orthorhombic ZnAlON [Pca21, orthorhombic] / r2SCAN meta-GGA / elastic stiffness constant C11 236 GPa / elastic stiffness constant C12 108 GPa / elastic stiffness constant C13 89.8 GPa / elastic stiffness constant C22 206 GPa / elastic stiffness constant C23 90.6 GPa / elastic stiffness constant C33 222 GPa
Mn3Ir [Pmmn] / r2SCAN meta-GGA / ε′(633 nm) 3.4 / imaginary part of the relative permittivity at 633 nm 23
Nb2Cr3Si [R-3m] / r2SCAN meta-GGA / absorption cross section per unit volume of a small sphere in water from 400 to 700 nm 10 μm²/μm³ / absorption cross section per unit volume of a small sphere in water from 700 to 1350 nm 3.1 μm²/μm³
trigonal Ac3Ga5SiO14 [P3, trigonal] / r2SCAN meta-GGA / E_f -2.81 eV atom⁻¹